We ran r²SCAN on Al1 Ga1 N2 in P3m1 (temperature: 300, carriers: electrons, doping: 19) and found that its second-best-axis μn at room temperature computed with AMSET is 1121 cm² V⁻¹ s⁻¹, its relative contribution of polar optical phonons to electron scattering in the pure crystal at room temperature is 68 %, its polar optical phonon scattering rate of electrons in the pure crystal at room temperature is 4.3 per ps, its μe (n = 10¹⁹ cm⁻³, 300 K, AMSET) is 238 cm² V⁻¹ s⁻¹, its σ (AMSET, ne = 10¹⁹ cm⁻³, T = 300 K) is 382 S/cm and its (S²σ)_max along the best-performing axis (n-type, T = 300 K, AMSET) is 6.9 μW/(cm K²).